Calculated properties

Within r2SCAN+U, ZnCu$_{3}$F$_{8}$ (Cm) is found to have a mean Bader basin volume (Cu) of 9.6 Å³, a mean Bader basin volume (Zn) of 9.0 Å³ and a mean Bader basin volume (F) of 14.4 Å³. InAu$_{5}$Ge (P4/mmm) was studied in r²SCAN, where its mean Bader basin volume (Au) equals 20.5 Å³, its mean Bader basin volume (In) equals 15.7 Å³ and its mean Bader basin volume (Ge) equals 13.4 Å³. SnYBa (P4/nmm) was studied in r²SCAN, where its mean Bader basin volume (Ba) equals 34.3 Å³, its mean Bader basin volume (Y) equals 22.0 Å³ and its mean Bader basin volume (Sn) equals 57.0 Å³. Within r²SCAN, Mg3Pt12Sb (P4/mmm) is found to have a mean Bader basin volume (Mg) of 4.9 Å³, a mean Bader basin volume (Pt) of 18.2 Å³ and a mean Bader basin volume (Sb) of 14.9 Å³.